{"compound": "α-Al2O3(0001) bearing 15.3 bridging OH per nm² (hydroxylated)", "system": "reaction O-H* + O-Al(acac)2* → (O)2Al(acac)* + Hacac (later ligand exchange; following O-H* + Al(acac)3 → O-Al(acac)2* + Hacac; the grafted Al is bonded to one O and two OH of the surface), 1.37 nm² cell", "method": "RPBE//r2SCAN+rVV10", "remark": "r2SCAN+rVV10 missed its lab check on barriers; the path ends above the lowest product, and the step's own rise may be far lower", "overall barrier (largest rise from any state to a later one, desorption included) [eV]": 1.04}
{"compound": "H ingress at the Sc-terminated (010) face of ScSi", "system": "axes c < a < b, the most weakly bound atom of an adsorbed layer of 10.3 H atoms/nm² (6 per cell), with the others left on the surface, from its most stable site on the surface to that up to 2.15 Å deep", "method": "RPBE on rescaled rev-vdW-DF2 geometries", "remark": "not checked against measurements", "overall barrier (without zero-point energy) [eV]": 0.99}
{"compound": "α-cristobalite SiO2(101) with a single-silanol density of 4.9 nm⁻²", "system": "reaction O-Al(NMe2)2* + NH3 → O-Al(NH2)(NMe2)* + HNMe2 (co-reactant's ligand exchange; following O-H* + Al(NMe2)3 → O-Al(NMe2)2* + HNMe2; the grafted Al is bonded to one O and one OH of the surface), 1.63 nm² cell", "method": "HSE06-D3(BJ)//r2SCAN+rVV10 with a CCSD(T) cluster correction", "remark": "r2SCAN+rVV10 missed its lab check on barriers; a higher saddle may lie on the way; the path ends above the lowest product, and the step's own rise may be far lower; the saddle covers only a later part of the step", "overall barrier (largest rise from any state to a later one, desorption included) [eV]": 1.91}
{"compound": "β-ZrF4(100)", "system": "ligand transfer F* + Ga(NMe2)3 → NMe2* + GaF(NMe2)2, which hands NMe2 to a top Zr atom (originally bonded to 6 F), 1.54 nm² cell", "method": "HSE06-D3(BJ)//r2SCAN+rVV10", "remark": "r2SCAN+rVV10 missed its lab check on barriers; a lower path may exist; a more strongly bound state lies off this path", "overall barrier (largest rise from any state to a later one, desorption included) [eV]": 1.66}
{"compound": "hydroxyl-terminated β-Ga2O3(010), 5.8 terminal OH and 5.8 bridging OH per nm²", "system": "reaction O-GaEt2* + OH → O-GaEt(OH)* + Et (ligand's substitution by a radical; following O-H* + GaEt3 → O-GaEt2* + C2H6; the grafted Ga is bonded to one O and one OH of the surface), 1.37 nm² cell", "method": "RPBE//r2SCAN+rVV10", "remark": "not checked against measurements; no saddle was found; the path ends above the lowest product, and the step's own rise may be far lower", "overall barrier (largest rise from any state to a later one, desorption included) [eV]": 0.00}
{"compound": "(11-20)-oriented α-AlF3", "system": "ligand transfer F* + SiHCl(CH3)2 → Cl* + SiHF(CH3)2, which hands Cl to a top Al atom (originally bonded to 5 F), 1.39 nm² cell", "method": "RPBE//r2SCAN+rVV10", "remark": "r2SCAN+rVV10 missed its lab check on barriers; a lower path may exist; a more strongly bound state lies off this path; the ligand ends on another atom", "overall barrier (largest rise from any state to a later one, desorption included) [eV]": 0.84}
{"compound": "C ingress at the Si-terminated (021) face of ZrSi2", "system": "axes c < a < b, 1.6 C atoms/nm², from its most stable site up to 2.58 Å deep to that 2.58 to 5.16 Å deep", "method": "r2SCAN+rVV10 on rescaled rev-vdW-DF2 geometries", "remark": "not checked against measurements; a host atom moved far off its site", "overall barrier (without zero-point energy) [eV]": 2.33}
{"compound": "boron outdiffusion at the niobium (110) surface", "system": "1.6 B atoms/nm², from its most stable site 2.15 to 4.3 Å deep to that up to 2.15 Å deep", "method": "BEEF-vdW on rescaled rev-vdW-DF2 geometries", "remark": "not checked against measurements", "overall barrier (without zero-point energy) [eV]": 1.14}